DFT results

With DFT (r2SCAN), we obtain for an O atom (bonded to 1 In and 2 Ga; 2.65 Å from the defect) at interstitial H (charge -1; as a hydroxyl; nearest metals In at 2.6 Å, Ga at 2.6 Å, In at 2.7 Å, Ga at 2.8 Å and In at 2.8 Å) in amorphous oxide with a metal composition of In:Ga:Zn = 2:3:1 (remark: not checked against measurements; a learned potential made the glass; metals trap two of the electrons, and in HSE06 such forms are almost never as stable as charge +1; includes a lasting rearrangement of the glass; without the cell's charged background, about 0.2 eV higher per unit of positive charge; with the core hole its sign may differ) an initial-state O 1s binding energy relative to the average for oxygen in the defect-free film of 0.02 eV and a defect-induced initial-state shift in the O 1s binding energy of the same atom of -0.29 eV.

With DFT (r2SCAN), we obtain for an O atom (bonded to 1 Ga and 2 Zn; 1.80 Å from the defect) at interstitial H (charge -1; as a hydroxyl; nearest metals Zn at 2.5 Å, Zn at 2.6 Å, Ga at 2.7 Å, In at 2.9 Å and Zn at 3.0 Å) in amorphous oxide with a metal composition of In:Ga:Zn = 1:1:2 (remark: not checked against measurements; a learned potential made the glass; metals trap two of the electrons, and in HSE06 such forms are almost never as stable as charge +1; includes a lasting rearrangement of the glass; without the cell's charged background, about 0.2 eV higher per unit of positive charge; with the core hole its sign may differ) an initial-state O 1s binding energy relative to the average for oxygen in the defect-free film of 0.12 eV and a defect-induced initial-state shift in the O 1s binding energy of the same atom of 0.39 eV.